Calculations on Se substituting for Te in CsRbTe (P4/nmm) (1 in 8) with HSE06 yield a computed largest spacing between adjacent energy levels near the Fermi level of 2.592 eV and a computed gap between the highest occupied and lowest unoccupied levels of 2.592 eV. With r2SCAN, we obtain for a neutral B-on-Ni antisite defect (BNi) in GaNi₃LaB (P3̄1m, trigonal) (supercell size: 36 atoms, reference: pure elements) an energy of formation of 2.26 eV.